DFT results

Within r2SCAN, monoclinic TlInF4 in C2/c, No. 15 is found to have a m*_DOS (electrons) of 0.57 mₑ, a N_C (300 K) of 1.1e+19 per cm³, a ΔE to next CB of 1.95 eV, an effective hole mass of 2.0 mₑ, a DOS effective mass m*_DOS (holes) of 2.2 mₑ and a valence-band effective DOS at 300 K of 8.3e+19 per cm³.
rhombohedral LiHg2IO6 in R-3, No. 148 was studied in r2SCAN, where its m*_DOS (electrons) equals 0.31 mₑ, its N_C (300 K) equals 4.2e+18 per cm³, its ΔE to next CB equals 2.10 eV, its effective hole mass equals 2.3 mₑ, its DOS effective mass m*_DOS (holes) equals 3.6 mₑ and its valence-band effective DOS at 300 K equals 1.7e+20 per cm³.
Within r2SCAN, monoclinic Cs4B2O5 in Cm, No. 8 is found to have a m*_DOS (electrons) of 0.55 mₑ, a N_C (300 K) of 1e+19 per cm³, a ΔE to next CB of 1.31 eV, an effective hole mass of 16 mₑ, a DOS effective mass m*_DOS (holes) of 16 mₑ and a valence-band effective DOS at 300 K of 1.7e+21 per cm³.
Within r2SCAN+U, monoclinic Fe2V2O7 in C2/m, No. 12 is found to have a m*_DOS (electrons) of 6.8 mₑ, a N_C (300 K) of 4.5e+20 per cm³, a CB1–CB2 separation within the CBM spin channel of 0.01 eV, an effective hole mass of 7.6 mₑ, a DOS effective mass m*_DOS (holes) of 7.5 mₑ and a valence-band effective DOS at 300 K of 5.2e+20 per cm³.
trigonal Ra3CdTa2O9 in P-3m1, No. 164 was studied in r2SCAN, where its m*_DOS (electrons) equals 1.7 mₑ, its N_C (300 K) equals 5.7e+19 per cm³, its ΔE to next CB equals 0.16 eV, its effective hole mass equals 2.1 mₑ, its DOS effective mass m*_DOS (holes) equals 12 mₑ and its valence-band effective DOS at 300 K equals 1e+21 per cm³.
Within r2SCAN+U, rhombohedral MgFe2PaO6 in R3, No. 146 is found to have a m*_DOS (electrons) of 6.7 mₑ, a N_C (300 K) of 4.3e+20 per cm³, a CB1–CB2 separation within the CBM spin channel of 0.07 eV, an energy separation to the opposite-spin conduction band minimum of 0.70 eV, an effective hole mass of 11 mₑ and a DOS effective mass m*_DOS (holes) of 12 mₑ.
monoclinic Na2Cu(AsO4)(CO3) in P2_1/m, No. 11 was studied in r2SCAN, where its m*_DOS (electrons) equals 12 mₑ, its N_C (300 K) equals 1e+21 per cm³, its CB1–CB2 separation within the CBM spin channel equals 0.00 eV, its DOS effective mass m*_DOS (holes) equals 22 mₑ, its valence-band effective DOS at 300 K equals 2.6e+21 per cm³ and its E(VB) − E(VB−1) in the spin channel of the valence-band maximum equals 0.00 eV.
Within r2SCAN, orthorhombic SrSbO2Te in Cmcm, No. 63 is found to have a m*_DOS (electrons) of 2.9 mₑ, a N_C (300 K) of 1.3e+20 per cm³, a CB1–CB2 separation within the CBM spin channel of 0.00 eV, an effective hole mass of 0.30 mₑ, a DOS effective mass m*_DOS (holes) of 2.8 mₑ and a valence-band effective DOS at 300 K of 1.2e+20 per cm³.
LiEu(SO4)2 in P-4n2 was studied in r2SCAN, where its m*_DOS (electrons) equals 3.9 mₑ, its N_C (300 K) equals 1.9e+20 per cm³, its CB1–CB2 separation within the CBM spin channel equals 0.03 eV, its energy separation to the opposite-spin conduction band minimum equals 4.06 eV, its effective hole mass equals 25 mₑ and its DOS effective mass m*_DOS (holes) equals 19 mₑ.
Cs2AgMgF6 in P4/mmm was studied in r2SCAN, where its m*_DOS (electrons) equals 4.8 mₑ, its N_C (300 K) equals 2.6e+20 per cm³, its effective hole mass equals 2.7 mₑ, its DOS effective mass m*_DOS (holes) equals 3.7 mₑ, its valence-band effective DOS at 300 K equals 1.8e+20 per cm³ and its E(VB) − E(VB−1) in the spin channel of the valence-band maximum equals 0.64 eV.
rhombohedral Cs3K2CuSb2 in R-3m, No. 166 was studied in r2SCAN+rVV10, where its m*_DOS (electrons) equals 0.49 mₑ, its N_C (300 K) equals 8.5e+18 per cm³, its ΔE to next CB equals 0.00 eV, its effective hole mass equals 1.6 mₑ, its DOS effective mass m*_DOS (holes) equals 4.5 mₑ and its valence-band effective DOS at 300 K equals 2.4e+20 per cm³.
Within r2SCAN, BiRu2O6 in P-31m is found to have a m*_DOS (electrons) of 2.4 mₑ, a N_C (300 K) of 9.2e+19 per cm³, a CB1–CB2 separation within the CBM spin channel of 0.00 eV, an effective hole mass of 11 mₑ, a DOS effective mass m*_DOS (holes) of 19 mₑ and a valence-band effective DOS at 300 K of 2.1e+21 per cm³.